Computed values

compound, space group, method, remark, theoretical band gap [eV]
monoclinic Zn9SnS10, #5, r2SCAN meta-GGA, -, 1.46
hexagonal NdIrIn, #189, r2SCAN meta-GGA, 4f levels left out, 0.00